Mn2 O7 Tb2 [Fd-3m] / r²SCAN+U (remark: 4f moments left out) / maximum on-site magnetic moment 2.72 μB / volume magnetization μ$_{0M}$ 0.57 T / energy advantage of parallel spin alignment over the best alternative arrangement 7 meV per magnetic atom